According to r2SCAN meta-GGA, YGaGe [P3m1, trigonal] has an electron occupation of the 4d subshell per yttrium atom of 2.1, a DOS-weighted average of E − EF over occupied Y 4d states of -2.88 eV, an electron occupation of the 4s subshell per gallium atom of 1.1, a DOS-weighted average of E − EF over occupied Ga 4s states of -7.64 eV, an electron occupation of the 4p subshell per gallium atom of 2.2 and a DOS-weighted average of E − EF over occupied Ga 4p states of -4.12 eV. At the r²SCAN+U level, RbCaPuCl6 [P-31c] shows an electron occupation of the 4p subshell per rubidium atom of 6.0, a normalized first moment of the occupied Rb 4p projected density of states about the VBM of -9.93 eV, an electron occupation of the 6d subshell per plutonium atom of 1.8, an electron occupation of the 5f subshell per plutonium atom of 5.2, a normalized first moment of the occupied Pu 5f projected density of states about the VBM of -0.55 eV and an electron occupation of the 3p subshell per chlorine atom of 5.6.